First-principles data

Q: What does HSE give for hexagonal CuKP (space group P6_3/mmc)?
A: The calculated bandgap energy is 0.00 eV.

Q: What does PET-OMAD-S (machine-learned potential) give for rhombohedral Ca2AsCl (space group R-3m)?
A: The compression modulus is 36 GPa.

Task: estimate the PBE+D3(BJ) result for wurtzite zinc selenide (space group P6_3mc).
Answer: calculated bandgap energy 1.36 eV
Experiment gives it a band gap of 2.8 eV (wurtzite).

Q: What does GGA-PBEsol give for hexagonal Be (beryllium) (space group P6_3/mmc) (at 10 GPa) (remark: doubtful)?
A: The intrinsic resistivity at 300 K is 2.8 μΩ·cm.
When Be (hexagonal, P63/mmc) at ambient pressure is measured, the resistivity is 4 μΩ cm.